Simulation summary

formula  space group  theory  remark  result
Sn2Sr3O5S2  I4/mmm, No. 139  r2SCAN+rVV10  or more  hole effective mass in the heaviest direction 50 m0
ordered AgGaTe1.5Se0.5  C2, No. 5  Boltzmann equation in r2SCAN+rVV10  -  relative coherence contribution to the lattice thermal conductivity at 300 K (BTE, r2SCAN) 8.81 %; κL,max/κL,min at 300 K (r2SCAN, BTE) 1.15; r2SCAN BTE phonon thermal conductivity κph in the direction of poorest heat conduction at 300 K 0.96 W m-1 K-1; mean fractional phonon linewidth at T = 300 K from r²SCAN Boltzmann transport calculations 4.05 %; average κL at 300 K (BTE, r2SCAN) 1.05 W m-1 K-1